Computed values

r²SCAN run on Hf grain-boundary diffusion in the (101̄1)[12̄10] symmetric tilt GB of HCP Ru (remark: this method missed its lab check) finished: E(substitutional Hf) − E(most stable Hf state there) = 0.00 eV, relative energy of the substitutional Hf–vacancy pair on Ru sites, referenced to the most stable Hf state there = 1.66 eV